## MgHg5ZnTe7 (space group R3m)
GGA-PBEsol results
Hill shear modulus: 14.14 GPa
Young's modulus (Voigt–Reuss–Hill average): 38.11 GPa
C11: 64.53 GPa
C12: 32.35 GPa
C13: 27.99 GPa
C33: 69.15 GPa

## NaVNiAs2 (space group I-4m2)
MACE-MPA-0 (machine-learned potential) results
Hill shear modulus: 13.34 GPa
Young's modulus (Voigt–Reuss–Hill average): 35.24 GPa
C11: 78.79 GPa
C12: 37.78 GPa
C13: 22.44 GPa
C33: 27.33 GPa

## MgIrZn2 (space group P4/mmm)
SevenNet-0 (machine-learned potential) results
Hill shear modulus: 19.85 GPa
Young's modulus (Voigt–Reuss–Hill average): 56.64 GPa
C11: 149.7 GPa
C12: 129.8 GPa
C13: 118.2 GPa
C33: 136.9 GPa

## Zn2Hg2SeTe3 (space group P3m1)
DFT-LDA results
Hill shear modulus: 18.88 GPa
Young's modulus (Voigt–Reuss–Hill average): 50.54 GPa
C11: 76.82 GPa
C12: 41.30 GPa
C13: 33.99 GPa
C33: 97.89 GPa